{"formula": "cubic ordered Mg0.75Zn0.25O", "sg": "P-43m", "case": "biaxially strained by -1.5% in the (001) plane", "xc": "DFT (PBE)", "ρ_calc [g cm⁻³]": 3.466, "⟨dNN⟩ [Å]": 1.986, "shortest O nearest-neighbour distance [Å]": 1.982, "largest O–ligand distance in the first coordination shell [Å]": 2.013, "lattice strain perpendicular to the (001) planes [%]": 2.054}
{"formula": "Sn2CO2", "sg": "I-4m2", "xc": "r2SCANh", "computed band gap [eV]": 1.19}
{"formula": "rhombohedral CdMgSTe", "sg": "R3m", "xc": "HSE06@PBE", "computed minimum direct band gap [eV]": 1.439}
{"formula": "HgZnTe2", "sg": "P3m1", "case": "-1.5% biaxial strain in the (0001) plane", "xc": "DFT (PBE)", "V/N [Å3/atom]": 32.4}